a free-standing (011) slab of polar orthorhombic (Pca21) ZrO$_2$ with 8 cation layers (polar axis along c, under -3% biaxial strain, clean surfaces) was studied in HSE06 on r²SCAN+rVV10 geometries (remark: not checked against measurements), where its bulk energy change from the unstrained monoclinic (P21/c) phase to the parent crystal at the slab's strain equals 129.7 meV per cation.